Calculated properties

trigonal Bi<sub>2</sub>SbTe<sub>3</sub> (#156)
functional: PBE+rVV10L
volume: 34.0 Å³/atom

monoclinic Ag<sub>2</sub>CuAl (#8), Cm order with 50% unlike pairs
functional: PBEsol+D3
remark: doubtful: it includes the strain energy of another functional's geometry
energy relative to the Cm order with 100% unlike pairs: 10.73 meV/atom

rhombohedral ordered PbGe<sub>0.5</sub>Si<sub>0.5</sub> (#160)
functional: PBE
density of states within about 0.2 eV of the Fermi level: 0.132 states/eV per atom
shear modulus (Hill average): 22.62 GPa
Young's modulus (Hill average): 56.63 GPa
elastic constant C11: 72.26 GPa
elastic constant C12: 23.86 GPa
elastic constant C13: 18.26 GPa

GaAl4P5 (Imm2), at 0.5 GPa
functional: PBE0@PBE
calculated smallest direct gap: 2.954 eV

Ga2AlBAs4 (Pm), at 1.5 GPa
functional: GFN1-xTB (tight binding)
volume: 19.9 Å³/atom

Cu3Mn (Pmmm), -1.5% biaxial strain in the (001) plane
functional: PBEsol
lattice constant a: 2.467 Å
lattice constant b: 3.620 Å
lattice constant c: 5.177 Å
density: 8.818 g/cm³
mean distance to the nearest neighbour: 2.467 Å
shortest distance from Mn to its first shell of neighbours: 2.467 Å

hexagonal BiVS<sub>4</sub> (#187), no spin
functional: PBE+D3(BJ)
volume: 19.5 Å³/atom

trigonal Li<sub>2</sub>ZrN<sub>2</sub> (#164), +3% uniaxial strain along [11-20], other dimensions held
functional: PBEsol
mean distance to the nearest neighbour: 2.108 Å
shortest distance from Li to its first shell of neighbours: 2.077 Å
longest distance from Li to its first shell of neighbours: 2.307 Å